Computed values

[HSE06 hybrid DFT] Nb₂MoGe₆ (space group C222), (001) surface, 6.7 Å film: calculated band gap = 0.00 eV
[GGA-PBEsol] ZrMnGe₂ (space group P4/nmm), (100) surface, 11.2 Å film: density of states within about 0.2 eV of the Fermi level = 0.557 states/eV per atom, largest spin moment on one atom = 2.713 μB